DFT results

According to WC, CaZnCdTeO6 (R3) (remark: doubtful: it includes the strain energy of another functional's geometry) has a ΔH_mix relative to CaZn2TeO6 (R3) and CaCd2TeO6 (R3) of 30.24 meV atom⁻¹.